| compound | symmetry | system | method | result |
|---|---|---|---|---|
| cubic Li3AsO4 | P-43n | -3% (001) biaxial strain | DFT (PBEsol) | reciprocal of the direction-averaged inverse hole effective mass 1.663 m0; median optical transition energy E_med 9.784 eV; energy difference ΔE with respect to the unstrained lattice 10.06 meV/atom; average in-plane normal stress (+ tensile, − compressive) -5.115 GPa |
| chalcopyrite CuBS2 | - | -0.8% (100) biaxial strain | DFT (PBEsol) | reciprocal of the direction-averaged inverse hole effective mass 0.594 m0; energy difference ΔE with respect to the unstrained lattice 1.097 meV/atom; average in-plane normal stress (+ tensile, − compressive) -1.471 GPa |